DFT results

cubic AuRhNb$_6$ in Pm-3, Pt-for-Au substitution (Pt$_{Au}$), sublattice concentration 1/4
functional: vdW-DF2
density of states within about 0.4 eV of the Fermi level: 1.069 states/eV per atom

orthorhombic SnAu$_3$In in Pmmn
functional: DFT-PBEsol
density of states within about 0.4 eV of the Fermi level: 0.375 states/eV per atom

Sc5GeTe5 in C2/m
functional: SG4
density of states within about 0.4 eV of the Fermi level: 0.311 states/eV per atom

tetragonal SnZn$_2$La$_5$ in I4/mcm, In-for-Zn substitution (In$_{Zn}$), sublattice concentration 1/8
functional: DFT (r2SCAN)
density of states within about 0.4 eV of the Fermi level: 1.089 states/eV per atom

tetragonal W$_6$NbTa in P4/mmm
functional: OFR2
density of states within about 0.4 eV of the Fermi level: 0.411 states/eV per atom

orthorhombic TiW$_2$HfO$_8$ in Imm2, N-for-O substitution (N$_{O}$) (site 1 of 4), 3.12% N doping
functional: rev-vdW-DF2
remark: doubtful: the average over energy may be far from the value at the Fermi level itself, and can even change the other way
density of states within about 0.4 eV of the Fermi level: 0.408 states/eV per atom

BaCu2Al3 in Cmcm, neutral Cu vacancy, 24-atom cell
functional: DFT-PBEsol
density of states within about 0.4 eV of the Fermi level: 0.336 states/eV per atom

monoclinic Ti$_{10}$SiGe in C2/m
functional: r2SCAN+D3(BJ)-ATM+SOC
density of states within about 0.4 eV of the Fermi level: 1.127 states/eV per atom
energy of mixing from Ti5Si and Ti5Ge in the Cmmm structure: 0.887 meV/atom

La2PdCu3As4 in C222, Au substituting for Cu (4-fold site), 1 in 9
functional: OFR2
density of states within about 0.4 eV of the Fermi level: 0.334 states/eV per atom

hexagonal Ni$_7$V in P-6m2
functional: vdW-DF3-opt1
density of states within about 0.4 eV of the Fermi level: 1.581 states/eV per atom

tetragonal Hf$_2$Cu$_2$GeSiBi$_2$ in P-4m2
functional: hybrid DFT (HSE06)
density of states within about 0.4 eV of the Fermi level: 0.213 states/eV per atom

monoclinic In$_3$Sr$_7$O$_2$ in P2/m, Ge-for-In substitution (Ge$_{In}$) (next to 2 In and 10 Sr), sublattice concentration 1/6
functional: DFT (r2SCAN)
density of states within about 0.4 eV of the Fermi level: 0.322 states/eV per atom